First-principles data

We ran r2SCAN+rVV10 on the reaction Hf-N-H* + SiH2Cl2 → Hf-N-SiH2Cl* + HCl (next cycle's ligand exchange; following N-H* + HfCl4 → N-HfCl3* + HCl and then N-HfCl3* + NH3 → N-HfCl2(NH2)* + HCl and then N-HfCl2(NH2)* + NH3 → N-HfCl(NH2)2* + HCl and then N-HfCl(NH2)2* + NH3 → N-Hf(NH2)3* + HCl; the grafted Hf is bonded to one N and two NH2 of the surface) on β-Si₃N₄(0001) terminated with 6.0 NH₂ and 6.0 NH groups per nm² (1.50 nm² cell) (remark: not checked against measurements; other bonds change too) and found that its reaction energy ΔE, separated reactants → separated products is -0.15 eV, its reaction energy to the adsorbed product state, referenced to the separated reactants, before desorption is -1.18 eV and its energy required to desorb the gaseous product is 1.03 eV.
We ran RPBE//rev-vdW-DF2 on the reaction AlH2(iPr-amd)* → AlH(iPr-amd)* + H* on Al/Co-terminated CoAl(110) (iPr-amd: N,N'-diisopropylacetamidinate) (remark: this method puts whole depositions too far uphill) and found that its surface reaction energy ΔE, each adsorbate in its own cell is -0.06 eV.
We ran RPBE//rev-vdW-DF2 on the reaction CH₃C(CH₂)(O)C(CH₂)CH₂* + O* → CH₃C(CH₂)(O)C(CH)CH₂* + OH* on the Ru(101̄1) surface (remark: not checked against measurements) and found that its surface reaction energy ΔE, each adsorbate in its own cell is 0.36 eV.
When the reaction Al(CH3CH(CH2)CH3)2* + TaCl5* → Al(CH3CH(CH2)CH3)2Cl* + TaCl4* on Al-terminated Al3Ta(110) is calculated with rev-vdW-DF2 (remark: this method puts whole depositions too far uphill; a pose with a barely broken bond is lower; the program warned about an electronic state), the surface reaction energy ΔE, each adsorbate in its own cell is -1.33 eV.
We ran PBE0-D3(BJ) on r2SCAN+rVV10 geometries on the reaction Si-H + NH3 → Si-NH2 + H2 of one molecule with one Si-H bond in a-SiCN:H (39 at.% H, Si₃₆N₂₂C₂₈H₅₄) (at one 1.49 Å bond picked for a low transition state, with the attacked Si bonded to 1 H, 1 N and 2 C, and the leaving H to 1 Si) (remark: the same calculation in r2SCAN+rVV10 missed its lab check on reaction energies; the glass is a bond-switching model) and found that its net reaction energy (zero at infinitely separated molecule and glass, byproduct evolved as free gas, exothermic negative) is -0.57 eV.
We ran optB88-vdW//rev-vdW-DF2 on RhH(PF₃)(ads) → Rh(PF₃)(ads) + H(ads) on Si-terminated RhSi(011) (MnP type, axes b < a < c) (remark: this method puts whole depositions too far uphill) and found that its surface reaction energy ΔE, each adsorbate in its own cell is 0.11 eV.
We ran rev-vdW-DF2 on the reaction CCCC* → 2 C2* on Rh(211) (remark: not checked against measurements) and found that its surface reaction energy ΔE, each adsorbate in its own cell is -0.71 eV.
We ran optB88-vdW//r2SCAN+rVV10 on the reaction O-H* + SiH3Cl → O-SiH2Cl* + H2 on SiOCH model surface of methylated a-SiO₂ (2.8 Si-CH₃/nm², 1.4 OH/nm²) (1.45 nm² cell) (remark: not checked against measurements; one patch of a glass that a learned potential made; the slab may have a lower form) and found that its ΔE_rxn (separated reactants → adsorbed products) is -1.39 eV, its overall reaction energy, separated reactants to separated products is -1.27 eV and its energy of desorption of the volatile product is 0.12 eV.
We ran r2SCAN+rVV10 on the reaction [C4H9S]* + GaMe3 → Me* + [C4H9S]GaMe2 (GaMe3 = trimethylgallium) at a full inhibitor layer of butanethiol (bound by BuSH → C4H9S* + ½ H2; 5.9 per nm²) on clean (110) surface of molybdenum (1.54 nm² cell) (remark: not checked against measurements; other bonds change too) and found that its ΔE_rxn (separated reactants → adsorbed products) is 1.73 eV and its overall reaction energy, separated reactants to separated products is 2.86 eV.
We ran optB88-vdW//rev-vdW-DF2 on the reaction SiHCl* → SiH* + Cl* on Ir(111) (remark: not checked against measurements) and found that its surface reaction energy ΔE, each adsorbate in its own cell is -0.15 eV.
We ran rev-vdW-DF2 on the reaction Pt(MeCp)* → Pt(cyclo[C(CH2)CHCHCHCH])* + H* on Si-terminated PtSi(011) (axes b < a < c) (remark: this method puts whole depositions too far uphill) and found that its surface reaction energy ΔE, each adsorbate in its own cell is -0.85 eV.
We ran optB88-vdW//rev-vdW-DF2 on the decomposition of chemisorbed or physisorbed C₂H₅ to surface-bound CH₃CH and H on Ni/Si-terminated NiSi(111) (remark: not checked against measurements) and found that its surface reaction energy ΔE, each adsorbate in its own cell is 0.14 eV.
When the reaction cyclo[CH2CH2CHCHCH]* → CpH* + H* on Si-terminated TiSi(210) (axes b < c < a) is calculated with RPBE//rev-vdW-DF2 (remark: not checked against measurements), the surface reaction energy ΔE, each adsorbate in its own cell is 0.49 eV.
We ran r2SCAN+rVV10 on the reaction Al (second layer) + Si (top layer) → Al (top layer) + Si (second layer) (direct exchange between the top two layers; the two bonded atoms swap places directly, with no adatom or vacancy to help) on clean Si(001)-2×1 at an in-plane strain of +3.0% (2.51 nm² cell) (remark: not checked against measurements; a bare dimer is flat rather than buckled in some state; on this stretched face a flat dimer may be lower) and found that its energy of reaction is -0.53 eV.
We ran rev-vdW-DF2//r2SCAN+rVV10 on the etch step (*Si)SiCl3 + H(g) → *Si• + SiHCl3(g) (H• breaking the last Si-Si back bond; once the site has reacted with 2 Cl2) on Si₀.₅Ge₀.₅(100)(2×1) with one Cl per dimer atom (1.22 nm² cell) (remark: not checked against measurements; includes the strain of a crowded layer; one random arrangement of the alloy; other bonds change too) and found that its overall reaction energy, separated reactants to separated products is -3.44 eV, its reaction energy to the adsorbed products, referenced to the separated reactants, excluding desorption is -3.73 eV and its E_des(product) is 0.29 eV.
We ran optB88-vdW//r2SCAN+rVV10 on the reaction [C4H9S]* + Ru(tmm)(CO)3 → [C4H9S]Ru(tmm)(CO)2* + CO (Ru(tmm)(CO)3 = tricarbonyl(trimethylenemethane)ruthenium) at a full inhibitor layer of butanethiol (bound by BuSH + OH* → C4H9S* + H2O; 5.2 per nm²) on a-InGaZnO₄ with an OH site density of 6.9 sites/nm² (1.16 nm² cell) (remark: not checked against measurements; one patch of a glass that a learned potential made; the slab has a lower form) and found that its ΔE_rxn (separated reactants → adsorbed products) is 2.17 eV and its overall reaction energy, separated reactants to separated products is 1.99 eV.
When the etch step (*Si)2Si(OH)2 + OH(g) → (*Si)Si(OH)3 + *Si• (OH• breaking the Si-Si back bond; once the site has reacted with 1 H2O) on (2×1) Si(100) with H on every dimer atom, one each (1.18 nm² cell) is calculated with RPBE//r2SCAN+rVV10 (remark: not checked against measurements), the product energy with respect to the separated reactants is -1.96 eV and the energy change of reaction from isolated reactants to product, best site found is -2.51 eV.
When the reaction [C6H6N]* + MoCl5 → Cl* + [C6H6N]MoCl4 at a full inhibitor layer of aniline (bound by aniline + OH* → C6H6N* + H2O; 2.7 per nm²), less one molecule per cell, on Mo native oxide, modeled as a-MoO₃ with 4.1 OH/nm² (1.46 nm² cell) is calculated with r2SCAN+rVV10 (remark: not checked against measurements; one patch of a glass that a learned potential made), the overall reaction energy, separated reactants to separated products is -0.04 eV.
When the reaction O-H* + Hf(NMe2)4 → O-Hf(NMe2)3* + HNMe2 (Hf(NMe2)4 = tetrakis(dimethylamido)hafnium) at a full inhibitor layer of bis(dimethylamino)dimethylsilane (bound by SiMe2(NMe2)2 + H* → SiC4H12N* + C2H7N; 1.8 per nm²), less one molecule per cell, on a-Al₂O₃ with an OH site density of 7.2 sites/nm² (1.11 nm² cell) is calculated with rev-vdW-DF2//r2SCAN+rVV10 (remark: not checked against measurements; one patch of a glass that a learned potential made; other bonds change too; the slab has a lower form), the ΔE_rxn (separated reactants → adsorbed products) is -2.99 eV and the overall reaction energy, separated reactants to separated products is -1.47 eV.
We ran optB88-vdW//rev-vdW-DF2 on the reaction CH3C(N)NCH2O* → CH3C(N)NCHO* + H* on Cu(111) (remark: not checked against measurements) and found that its surface reaction energy ΔE, each adsorbate in its own cell is -0.35 eV.
We ran optB88-vdW//rev-vdW-DF2 on the Nb(CH₂)* ⟶ Nb* + CH₂* dissociation on the Si-terminated (101̄2) facet of NbSi₂ (remark: this method puts whole depositions too far uphill; the surface itself rearranges) and found that its surface reaction energy ΔE, each adsorbate in its own cell is 0.01 eV.
When the reaction Ni(dmap)2* → Ni(CH3N(CH3)CH2C(CH3)O)(dmap)* + H* on Si-terminated NiSi2(111) (dmap: 1-dimethylamino-2-propoxide) is calculated with RPBE//rev-vdW-DF2 (remark: this method puts whole depositions too far uphill), the surface reaction energy ΔE, each adsorbate in its own cell is -0.99 eV.
When Cl atom transfer from adsorbed SiClF₂ to the Si-terminated CoSi₂(111) surface, leaving SiF₂* is calculated with RPBE//rev-vdW-DF2 (remark: not checked against measurements), the surface reaction energy ΔE, each adsorbate in its own cell is 0.30 eV.
We ran rev-vdW-DF2 on the reaction CH3NH2* → CH3NH* + H* on Si-terminated tetragonal WSi2(112) (remark: not checked against measurements) and found that its surface reaction energy ΔE, each adsorbate in its own cell is -0.54 eV.